DFT results

Nb14MoIr [P4/mmm]
functional: DFT (r2SCAN)
lightness in the CIE L*a*b* color space: 83
color coordinate a*: 1
CIELAB b*: 2
C*_ab: 2